[rev-vdW-DF2] Ir(CH2CHCH2)(CO)3* + O* → Ir(CH2CCH2)(CO)3* + OH* on Ir(211) (7.7 O/nm² precoverage), lateral cell area: 1.82 nm² (remark: this method missed its lab check on clean surfaces' barriers; an adsorbed state may be short-lived; it may split as it lands; the barrier may be too high, as the path starts above the reactants' lowest state): energy barrier measured from the isolated adsorbed reactants = 1.87 eV
[optB88-vdW//rev-vdW-DF2] Rh(CH2CHCH2)3* + H* → Rh(CH2CHCH2)2* + CH3CHCH2* on Rh(211) (11.2 H/nm² precoverage), lateral cell area: 1.78 nm² (remark: the same calculation in rev-vdW-DF2 missed its lab check on clean surfaces' barriers; a lower path, on which other bonds change too, may exist; the barrier may be too low, as DFT didn't follow the whole path): energy barrier measured from the isolated adsorbed reactants = 0.44 eV